{"formula": "Ag2Cu2PBr", "sg": "P4mm", "xc": "DFT-LDA", "ΔEf [eV/atom]": -0.01}
{"formula": "ordered CdS0.5Se0.5", "sg": "P-4m2", "xc": "DFT (PBE)", "ΔEf [eV/atom]": -0.62}
{"formula": "SrPbHf2S6", "sg": "Amm2", "xc": "PW91", "remark": "doubtful: it includes the strain energy of another functional's geometry", "ΔEf [eV/atom]": -1.44}
{"formula": "Mg6Zn2AlN", "sg": "P4/mmm", "xc": "PET-OMat-S (machine-learned potential)", "ΔEf [eV/atom]": 0.18}
{"formula": "SrTaRu2Si2", "sg": "P4mm", "xc": "MACE-MPA-0 (machine-learned potential)", "ΔEf [eV/atom]": -0.29}
{"formula": "ordered Cd0.5Zn0.5Se0.5Te0.5", "sg": "P3m1", "xc": "DFT (PBEsol)", "ΔEf [eV/atom]": -0.42}
{"formula": "ordered Ba1.5Sr0.5OI2", "sg": "Cm", "xc": "MACE-MPA-0 (machine-learned potential)", "ΔEf [eV/atom]": -2.33}
{"formula": "EuIr3Pb6", "sg": "Cmcm", "xc": "PBE+U", "ΔEf [eV/atom]": 0.02}
{"formula": "double perovskite Ba2InTaO6", "xc": "r2SCAN meta-GGA", "ΔEf [eV/atom]": -3.01}
{"formula": "ordered Ga0.5Al0.5N", "sg": "P2/m", "xc": "DFT-LDA", "remark": "doubtful: it includes the strain energy of another functional's geometry", "ΔEf [eV/atom]": -0.95}
{"formula": "W2Mo5CrN8", "sg": "Pm", "xc": "DFT (PBE)", "remark": "doubtful: it includes the strain energy of another functional's geometry", "ΔEf [eV/atom]": -0.36}
{"formula": "LiAlHf2O6", "sg": "P4/mmm", "xc": "DFT-LDA", "remark": "doubtful: it includes the strain energy of another functional's geometry", "ΔEf [eV/atom]": -2.74}